First-principles data

Q: What does r2SCAN ΔSCF on r2SCAN+rVV10 geometries give for a surface O atom (bonded to H and Si, and to B of the adsorbate; donating an H bond to O; 0.2 Å below the adsorbate-free surface's top heavy atom) beside intact adsorbed BF3 on amorphous SiO2 with 4.1 OH per nm² (coverage 0.69 per nm²) (remark: its lab check passed, but had no case like this; one small patch, and a learned potential made the glass; the surface is metastable, as it has a lower form; at best metastable, as a reacted form is lower)?
A: The O 1s binding energy (referenced to the vacuum level of the adsorbate-free surface, calibrated to one measured line) is 539.81 eV, the XPS chemical shift of O 1s from the substrate component is 1.61 eV, the initial-state part of BE(O 1s) − BE(substrate O 1s) is 1.19 eV and the core-hole screening contribution to the O 1s BE shift relative to the substrate signal is 0.42 eV.

Q: What does r2SCAN ΔSCF on r2SCAN+rVV10 geometries give for a surface O atom (bonded to 3 Hf, and to Hf of the adsorbate; 1.4 Å below the adsorbate-free surface's top heavy atom) beside the adsorbed product of the step O-H* + HfBr4 → O-HfBr3* + HBr on hydroxylated (-111) surface of monoclinic HfO2 with 2.3 terminal and 2.3 bridging OH groups per nm² (adsorbate coverage of 0.76 per nm²) (remark: its lab check passed, but had no case like this; the product may have lower forms)?
A: The O 1s binding energy (referenced to the vacuum level of the adsorbate-free surface, calibrated to one measured line) is 535.15 eV, the XPS chemical shift of O 1s from the substrate component is -0.06 eV, the initial-state part of BE(O 1s) − BE(substrate O 1s) is -0.05 eV and the core-hole screening contribution to the O 1s BE shift relative to the substrate signal is -0.01 eV.

Q: What does r2SCAN ΔSCF on r2SCAN+rVV10 geometries give for an O atom (in CH2O; bonded to C, and to Si of the surface; accepting an H bond from N) of reacted HCHO (turned into CH4NO (with NH2 from the slab, on Si)) on β-Si3N4(0001) termination carrying 6.0 NH2 + 6.0 NH per nm² (adsorbate coverage of 0.67 per nm²) (remark: its lab check passed, but had no case like this; other products may be lower)?
A: The O 1s binding energy (referenced to the vacuum level of the adsorbate-free surface, calibrated to one measured line) is 535.57 eV.

Q: What does HSE06 ΔSCF on r2SCAN+rVV10 geometries give for a surface O atom (bonded to 2 In, and to Hf of the adsorbate; 0.3 Å above the adsorbate-free surface's top heavy atom) beside the adsorbed product of the step HfCl4 → HfCl3* + Cl* on clean In2O3(111) (bixbyite, space group Ia-3) (adsorbate coverage of 0.56 per nm²) (remark: its lab check passed, but had no case like this; the product may have lower forms)?
A: The O 1s binding energy (referenced to the vacuum level of the adsorbate-free surface, calibrated to one measured line) is 534.91 eV and the XPS chemical shift of O 1s from the substrate component is 0.00 eV.

Q: What does PBEsol ΔSCF on r2SCAN+rVV10 geometries give for a surface O atom (bonded to H and 2 Zn; accepting an H bond from O; 0.2 Å above the adsorbate-free surface's top heavy atom) beside the adsorbed product of the step O-H* + GaEt3 → O-GaEt2* + C2H6 on hydroxylated wurtzite ZnO(0001) (5.6 bridging OH/nm²) (adsorbate coverage of 0.92 per nm²) (remark: its lab check passed, but had no case like this; the slab has an unscreened polarization field; the slab's own field lowers the top's lines by roughly 0.2 eV against the substrate's; the product may have lower forms)?
A: The O 1s binding energy (referenced to the vacuum level of the adsorbate-free surface, calibrated to one measured line) is 534.51 eV and the XPS chemical shift of O 1s from the substrate component is 0.99 eV.

Task: estimate the PBEsol ΔSCF on r2SCAN+rVV10 geometries result for a surface O atom (bonded to H and 2 Al, and to Hf of the adsorbate; donating 2 H bonds to O; 0.1 Å above the adsorbate-free surface's top heavy atom; one of 2 alike) beside the adsorbed product of the step O-H* + Hf(NEt2)4 → O-Hf(NEt2)3* + HNEt2 on hydroxylated α-Al2O3 (0001) facet with bridge-bonded OH at a surface concentration of 15.3/nm² (adsorbate coverage of 0.73 per nm²) (remark: its lab check passed, but had no case like this; the product may have lower forms).
Answer: O 1s binding energy (referenced to the vacuum level of the adsorbate-free surface, calibrated to one measured line) 535.65 eV and XPS chemical shift of O 1s from the substrate component 1.31 eV

Task: estimate the PBEsol ΔSCF on r2SCAN+rVV10 geometries result for an O atom (bonded to C, and to 2 Ru of the surface) of intact adsorbed MeCHO on bare Ru(0001) slab (adsorbate coverage of 0.99 per nm²) (remark: at best metastable, as a reacted form is lower).
Answer: binding energy of the O 1s photoemission line (zero at the Fermi level, calibrated using one measured line) 531.15 eV

Q: What does r2SCAN ΔSCF on r2SCAN+rVV10 geometries give for an O atom (bonded to N) of intact adsorbed NO on bare RuAl(110) surface (adsorbate coverage of 1.00 per nm²) (remark: its lab check passed, but had no case like this; at best metastable, as a reacted form is lower)?
A: The binding energy of the O 1s photoemission line (zero at the Fermi level, calibrated using one measured line) is 532.21 eV.

Task: estimate the HSE06 ΔSCF result for the mean line of the regular O atoms inside the amorphous HfO2 in a stack of HfO2/nitrided-SiO2 gate stack on Si(001) (remark: one small model of the interface; includes this model's interface dipole).
Answer: EB(O 1s) relative to the Si VBM, calibrated with one experimental line 530.59 eV

Task: estimate the HSE06 ΔSCF on r2SCAN+rVV10 geometries result for an O atom (bonded to Mo, and to Zn of the surface) of intact adsorbed MoO2Cl2 on amorphous InGaZnO4 with 6.9 OH per nm² (coverage 0.86 per nm²) (remark: its lab check passed, but had no case like this; one small patch, and a learned potential made the glass; the surface is metastable, as it has a lower form; partly dissociated, with a bond stretched by over 18%; at best metastable, as a reacted form is lower; a bond of the surface opens).
Answer: O 1s binding energy (referenced to the vacuum level of the adsorbate-free surface, calibrated to one measured line) 535.95 eV and XPS chemical shift of O 1s from the substrate component 1.41 eV

Task: estimate the RPBE ΔSCF on r2SCAN+rVV10 geometries result for an O atom (bonded to Mo) of intact adsorbed MoO2Cl2 on Ir(111) surface with a 1/4 ML (2×2) oxygen overlayer in fcc hollow sites (adsorbate coverage of 0.98 per nm²) (remark: its lab check passed, but had no case like this; a bond of the surface opens).
Answer: binding energy of the O 1s photoemission line (zero at the Fermi level, calibrated using one measured line) 529.73 eV

Task: estimate the r2SCAN ΔSCF on r2SCAN+rVV10 geometries result for an O atom (bonded to H and C; donating an H bond to O) of intact adsorbed acetylacetone (enol) on bare GaAs(110) surface (adsorbate coverage of 0.74 per nm²) (remark: its lab check passed, but had no case like this; less sure, as electrons probably drifted into a level that the hole pulls down).
Answer: O 1s binding energy (referenced to the vacuum level of the adsorbate-free surface, calibrated to one measured line) 538.73 eV

Q: What does r2SCAN ΔSCF on r2SCAN+rVV10 geometries give for an O atom (bonded to Ru, and to Ti of the surface; one of 4 alike) of intact adsorbed RuO4 on bare TiN(100) surface (adsorbate coverage of 0.86 per nm²) (remark: its lab check passed, but had no case like this; partly dissociated, with a bond stretched by over 18%)?
A: The binding energy of the O 1s photoemission line (zero at the Fermi level, calibrated using one measured line) is 529.32 eV.

Task: estimate the r2SCAN ΔSCF on r2SCAN+rVV10 geometries result for a surface O atom (bonded to Si, and to Hf of the adsorbate; level with the adsorbate-free surface's top heavy atom) beside the adsorbed product of the step O-H* + Hf(NEtMe)4 → O-Hf(NEtMe)3* + HNEtMe on OH/H-terminated Si(100)-(2×1) (one of each per dimer, all OH on the same side of the dimer row) (adsorbate coverage of 0.85 per nm²) (remark: its lab check passed, but had no case like this; the product may have lower forms).
Answer: O 1s binding energy (referenced to the vacuum level of the adsorbate-free surface, calibrated to one measured line) 535.19 eV